1. ZrPtGa2 (space group Cmcm): HSE06 Debye temperature (elastic) 341.2 K
2. thortveitite-type indium germanate, applied [100]–[010] shear of +1.2%: r2SCAN calculated Eg^dir 2.745 eV; vs experiment: unstrained In2Ge2O7 (C2/m): band gap 4.43 eV